Calculated properties

[RPA@r2SCAN] AlAu3 [No. 71]: ΔHf = -0.2 eV atom⁻¹